Computed values

At the r2SCAN+rVV10 level, GaAlGeSiSe2 (R-3m) shows an E_form of -0.5 eV per atom.